r2SCAN+rVV10 run on tetragonal PrOCl (001)/hexagonal MoSe₂ (0001) finished: work of separation = 0.254 J/m², shortest distance across = 3.56 Å, interface dipole = -0.0452 eV
r2SCAN+rVV10 run on orthorhombic HfSi₂ (010)/fcc Au (111) finished: work of separation = 2.83 J/m², shortest distance across = 2.47 Å, contact potential = -0.877 eV